Calculated properties

- MgRhCuSn (space group F-43m): DFT (r2SCAN) calculated band gap 0.00 eV
- ordered Hf0.5Zr0.5Si (space group Amm2): DFT (r2SCAN) unscreened plasma energy of free electrons 3.74 eV, least unscreened plasma energy over polarisations 3.49 eV, lowest plasmon 18.76 eV, sunlight absorbed by an opaque piece 45 %, daylight through a 10 nm film 28 %, width of hyperbolic range 0.00 eV
- La3Hf (space group I4/mmm): DFT (r2SCAN) mean Bader basin volume (Hf) 37.6 Å³, mean Bader basin volume (La) 29.8 Å³
- CaAg4Al6 (space group P-6m2): DFT (r2SCAN) states at the Fermi level per eV per atom of its element (Ca 3d) 0.34, states at the Fermi level per eV per atom of its element (Ag 4d) 0.046, states at the Fermi level per eV per atom of its element (Al 3p) 0.32
- C14H12O8S (space group P-1): r²SCAN+rVV10 electrons per atom (filled shells, S 3p) 2.1, band centre from the valence band top (filled shells, S 3p) -5.48 eV
- CdO (space group Pm-3n): DFT (r2SCAN) electron density of states mass 0.15 m_e, effective density of conduction states at 300 K 1.5e+18 per cm³, distance to the next conduction band 4.56 eV, hole mass 1.8 m_e, hole density of states mass 4.4 m_e, effective density of valence states at 300 K 2.3e+20 per cm³
- Na3Ba2B6O12F (space group P63/m): DFT (r2SCAN) calculated band gap 5.31 eV
- CaAuSb (space group R3m): r²SCAN+rVV10 wavelength (dip in reflectance) 440 nm, reflectance (dip in reflectance) 43 %
- LaMgIn2 (space group Cmcm): DFT (r2SCAN) wavelength (dip in reflectance) 520 nm, reflectance (dip in reflectance) 56 %
- YRhF7 (space group P21/c): DFT (r2SCAN) calculated least direct gap 0.53 eV
- NaBi2SbO6 (space group R3): r²SCAN with spin–orbit coupling r2SCAN gap with the coupling 3.01 eV
- Sr2Pd3 (space group Immm): DFT (r2SCAN) elastic constant (C11) 124 GPa, elastic constant (C12) 70.1 GPa, elastic constant (C13) 31.0 GPa, elastic constant (C22) 113 GPa, elastic constant (C23) 39.4 GPa, elastic constant (C33) 100 GPa
- Mg4NiRh5 (space group P4/mmm): DFT (r2SCAN) absorption of a small sphere in water (400 to 700 nm) 19 μm²/μm³, absorption of a small sphere in water (700 to 1350 nm) 5.0 μm²/μm³
- V2Ru5Si (space group Pbam): DFT (r2SCAN) permittivity at 633 nm (ε1) 10, permittivity at 633 nm (ε2) 49
- ordered Zr0.5Ti0.5O2 (space group P21/c): DFT (r2SCAN) hole mass (at 15° from c) 2.0 m_e, hole mass (along b) 2.4 m_e, hole mass (at 15° from the normal to the bc plane) 2.9 m_e
- C26H32N8O6S2 (space group P-1): DFT (r2SCAN) r2SCAN gap without the coupling 2.81 eV